First-principles data

When a shorted capacitor of wurtzite Al0.67Sc0.33N (0001) between Mo(110) electrodes (8 cation planes thick, ordered alloy with zigzag chains of the rarer cation, bcc Mo strained to fit the film, abrupt single-domain model, with 2/3 N added for each outermost cation at its top interface, polarized toward the top interface, at the interface that the polarization points toward) is calculated with r²SCAN+rVV10 (remark: not checked against measurements), the 2D density of Al(film)···Mo(electrode) close contacts is 3.6 per nm², the minimum Al(film)–Mo(electrode) interatomic distance d<sub>min</sub> is 3.20 Å and the mean contact distance between the film's aluminum and the electrode's molybdenum atoms is 3.26 Å.